{"compound": "W2SeTe3", "space_group": "P3m1", "system": "under an applied pressure of 6 GPa", "method": "rev-vdW-DF2", "calculated E_gap [eV]": 0.3}
{"compound": "CrFeB8", "space_group": "P2/m", "method": "rSCAN", "electronic density of states near the Fermi level (within about 0.2 eV) [states/eV per atom]": 0.114}
{"compound": "GeSiO4", "space_group": "Cmmm", "system": "uniaxial strain ε = -2% along [001]", "method": "HSE06@PBE", "calculated Eg (direct) [eV]": 5.117}
{"compound": "PdAu", "space_group": "R-3m", "system": "(10-10) plane strained biaxially by -1.5%", "method": "r2SCAN+rVV10", "volume per atom [Å3/atom]": 16}
{"compound": "TaNbS2Se2", "system": "two-dimensional crystal", "method": "GGA-PBE", "E_vac − EF [eV]": 4.9}
{"compound": "Mg2CuZnO4", "space_group": "P4mm", "method": "GGA-PBEsol", "volume per atom [Å3/atom]": 9}
{"compound": "Co7Si4", "space_group": "P-6m2", "system": "ferromagnetic configuration", "method": "GGA-PBE", "magnetic moment [μB per atom]": 0.2}
{"compound": "Ga2InN3", "space_group": "P-3m1", "system": "same cell size and shape as Sc2InN3", "method": "GGA-PBEsol", "average nearest-neighbor distance ⟨dNN⟩ [Å]": 2.242, "average of the 6 shortest interatomic distances from the Ga site [Å]": 2.225}
{"compound": "Mn2FeTe3", "space_group": "R32", "system": "-2.25% biaxial strain in the (0001) plane, other dimensions held", "method": "GGA-PBE", "average nearest-neighbor distance ⟨dNN⟩ [Å]": 2.679, "minimum first-shell distance around Fe [Å]": 2.626, "longest Fe bond length in the first coordination shell [Å]": 3.053}
{"compound": "TiWO5", "space_group": "Pm", "system": "(001) plane strained biaxially by +1%", "method": "GGA-PBEsol", "remark": "doubtful", "electron band mass [m_0]": 0.73}
{"compound": "Ti2TaMoSi4", "space_group": "Pmm2", "method": "r2SCAN+rVV10", "remark": "doubtful: it includes the strain energy of another functional's geometry", "enthalpy of formation [eV per atom]": -0.4}
{"compound": "molybdenum(IV) telluride", "system": "two-dimensional crystal, in-plane εxx = εyy = -1.2%", "method": "GGA-PBE", "lowest optical phonon frequency at Γ (imaginary shown as negative) [cm-1]": 114.7}